## short-circuited TaN(111)/Pca2_1-Hf0.5Zr0.5O2(001)/TaN(111) heterostructure with each electrode terminated by its Ta plane, 8 cation planes thick, ordered alloy, rock-salt TaN strained to fit the film, abrupt single-domain model, polarization counted from cubic fluorite, with 1 O removed for each outermost cation at its top interface, polarized away from the top interface
RPBE on r²SCAN+rVV10 geometries results
remark: the same calculation in HSE06 missed its lab check
electron barrier (interface that the polarization points away from): 1.34 eV
electron barrier (interface that the polarization points toward): 1.67 eV
hole barrier (interface that the polarization points away from): 2.82 eV
hole barrier (interface that the polarization points toward): 2.50 eV

## short-circuited TiN(111)/Pca2_1-Hf0.5Zr0.5O2(001)/TiN(111) heterostructure with each electrode terminated by its N plane, 8 cation planes thick, ordered alloy, rock-salt TiN strained to fit the film, abrupt single-domain model, polarization counted from cubic fluorite, with 1/2 O added and 1/2 H added for each outermost cation at its top interface, polarized toward the top interface
LDA on r²SCAN+rVV10 geometries results
remark: the same calculation in HSE06 missed its lab check; an electrode reconstructed
electron barrier (interface that the polarization points away from): 1.83 eV
electron barrier (interface that the polarization points toward): 2.07 eV
hole barrier (interface that the polarization points away from): 2.16 eV
hole barrier (interface that the polarization points toward): 1.92 eV

## short-circuited TiN(111)/Al0.67Sc0.33N(0001)/TiN(111) capacitor with a wurtzite film and Ti-terminated electrodes, 8 cation planes thick, ordered alloy with zigzag chains of the rarer cation, rock-salt TiN strained to fit the film, abrupt single-domain model, with Mo in place of the metal of the electrode's first plane at its top interface, polarized away from the top interface
LDA on r²SCAN+rVV10 geometries results
remark: the same calculation in HSE06 missed its lab check; the electrode is strained by up to 5.6%; an electrode reconstructed
electron barrier (interface that the polarization points away from): 0.64 eV
electron barrier (interface that the polarization points toward): 1.36 eV
hole barrier (interface that the polarization points away from): 2.19 eV
hole barrier (interface that the polarization points toward): 1.47 eV

## orthorhombic (Pca2_1) Hf0.5Zr0.5O2(111) ferroelectric capacitor with Ru(0001) electrodes at zero bias, 6 cation planes thick, ordered alloy, hcp Ru strained to fit the film, abrupt single-domain model, polarization counted from cubic fluorite, with Mg in place of all the outermost cations and 1 O removed for each outermost cation at its top interface, polarized toward the top interface
r²SCAN+rVV10 results
remark: the same calculation in HSE06 missed its lab check
electron barrier (interface that the polarization points away from): 1.71 eV
electron barrier (interface that the polarization points toward): 2.25 eV
hole barrier (interface that the polarization points away from): 2.80 eV
hole barrier (interface that the polarization points toward): 2.25 eV